{"compound": "orthorhombic TiMo", "space_group": "Cmmm", "method": "LDA", "volume [Å³ per atom]": 15.0}